First-principles data

LAK with a full core hole on r²SCAN geometries predicts that an O atom (neighbours Zn at 2.04 Å (which has 4 O), In at 2.08 Å (5 O), Zn at 2.09 Å (4 O), In at 2.11 Å (5 O); 2.75 Å from the defect) at an O vacancy (charge 0; the missing O was bonded to 2 In and 1 Zn; nearest metals Zn at 1.7 Å, In at 1.8 Å, In at 2.2 Å, Zn at 2.7 Å and Zn at 3.1 Å) in am-InGaZnO4 (remark: such values missed their lab check; a learned potential made the glass) has a change in oxygen K-edge X-ray absorption onset energy from that of the same atom without the defect of -0.54 eV and a ΔE_centroid (O K-edge XAS, relative to the same atom without the defect) of -0.02 eV.